Calculations on BaZnOSe in P3m1 with r2SCAN+rVV10 (remark: doubtful) yield a hole mass (harmonic mean over directions) of 0.952 m_e.
With LDA, we obtain for KAlS2 in Ama2 (remark: doubtful) a hole mass (harmonic mean over directions) of 1.794 m_e.
Calculations on TlClBr2 in P1 with rVV10 yield a hole mass (harmonic mean over directions) of 1.690 m_e, a shear modulus (Hill average) of 6.36 GPa, a Young's modulus (Hill average) of 16.67 GPa and a Poisson's ratio (Hill average) of 0.309.
With r2SCAN, we obtain for NaCd2GaSe3S in Cm a hole mass (harmonic mean over directions) of 0.415 m_e, a highest zone-centre vibration of the computed cell of 334.6 cm⁻¹ and an energy of mixing from NaCd2GaS4 and NaCd2GaSe4 in the I-42m structure of 1.890 meV/atom.
With TASK, we obtain for CdHg2Zn3S6 in Pmm2 a hole mass (harmonic mean over directions) of 0.401 m_e.
With LDA, we obtain for Cs2SnCl4Br2 in I4/mmm (remark: doubtful) a hole mass (harmonic mean over directions) of 1.076 m_e.
Calculations on Cu2CaSnSSe3 in Cm with vdW-DF yield a hole mass (harmonic mean over directions) of 0.766 m_e.
Calculations on YScGa2O4Se2 in I4mm with AM05 yield a hole mass (harmonic mean over directions) of 0.696 m_e.
Calculations on Cs2HfCl4Br2 in I4/mmm with PBEsol (remark: doubtful) yield a hole mass (harmonic mean over directions) of 1.423 m_e.
With HSE06, we obtain for Li2MgBr3Cl in Amm2 (remark: doubtful) a hole mass (harmonic mean over directions) of 0.979 m_e.
Calculations on Pb2CdI6 in P-31m with r2SCAN+D3(BJ) yield a hole mass (harmonic mean over directions) of 0.708 m_e.
Calculations on Nb2MoO8 in Cmm2 with PBEsol yield a hole mass (harmonic mean over directions) of 2.284 m_e.
Calculations on CsRbAuBr in F-43m with r2SCAN yield a hole mass (harmonic mean over directions) of 1.377 m_e.
Calculations on CuAl5O8 in F-43m with PBEsol (remark: doubtful) yield a hole mass (harmonic mean over directions) of 6.534 m_e.
Calculations on InGa3Se4I4 in P1 with rVV10 yield a hole mass (harmonic mean over directions) of 0.431 m_e, a shear modulus (Hill average) of 8.22 GPa, a Young's modulus (Hill average) of 21.42 GPa, a highest zone-centre vibration of the computed cell of 250.5 cm⁻¹, an energy of mixing from GaSeI and InSeI in the C2/m structure of 4.454 meV/atom and a Poisson's ratio (Hill average) of 0.302.
With MN15-L, we obtain for InAl2P2Sb in Cm (remark: doubtful) a hole mass (harmonic mean over directions) of 0.281 m_e.
With PBEsol, we obtain for Li2InGaSe4 in I-4 a hole mass (harmonic mean over directions) of 0.464 m_e, a shear modulus (Hill average) of 15.02 GPa, a Young's modulus (Hill average) of 39.52 GPa, an elastic constant C11 of 47.32 GPa and an elastic constant C12 of 25.76 GPa.
With r2SCAN+D3(BJ)-ATM, we obtain for ZrTi3N4O2 in Amm2 (remark: doubtful) a hole mass (harmonic mean over directions) of 0.528 m_e.
Calculations on Mg2HgCd3S3Te3 in P31m with rMGGAC yield a hole mass (harmonic mean over directions) of 0.471 m_e.
Calculations on GaAlIn2SbAs3 in Pmm2 with r2SCAN+D3(BJ) (remark: doubtful) yield a hole mass (harmonic mean over directions) of 0.105 m_e.
Calculations on RbCsMgCl4 in I4mm with r2SCAN (remark: doubtful) yield a hole mass (harmonic mean over directions) of 2.865 m_e.
With PBEsol, we obtain for Na2SrGeBr6 in R3 (remark: doubtful) a hole mass (harmonic mean over directions) of 3.711 m_e.
Calculations on Ba3In2As3P in C2 with PBEsol yield a hole mass (harmonic mean over directions) of 0.275 m_e, a shear modulus (Hill average) of 21.39 GPa, a Young's modulus (Hill average) of 54.67 GPa, a highest zone-centre vibration of the computed cell of 294.6 cm⁻¹, an energy of mixing from Ba3In2P4 and Ba3In2As4 in the C2/c structure of -6.817 meV/atom and a Poisson's ratio (Hill average) of 0.278.
Calculations on Ga2Al2As2PSb in P2 with PBEsol yield a hole mass (harmonic mean over directions) of 0.148 m_e, a shear modulus (Hill average) of 38.99 GPa, a Young's modulus (Hill average) of 98.24 GPa, a highest zone-centre vibration of the computed cell of 388.7 cm⁻¹, an energy of mixing from Ga2Al2As3Sb and Ga2Al2P3Sb in the Cmm2 structure of 2.662 meV/atom and a Poisson's ratio (Hill average) of 0.260.